Calculations on AlIn₂N₃ (#119) with PBE yield a volume of 14.1 A^3/atom. Calculations on AlAgCaLi (#216) with PBEsol yield a volume of 19.2 A^3/atom. With MACE-MPA-0 (machine-learned potential), we obtain for GaSbO₄ (#152) a volume of 16.1 A^3/atom. Calculations on GaNiPd₂ (#25) with LDA yield a volume of 13.1 A^3/atom.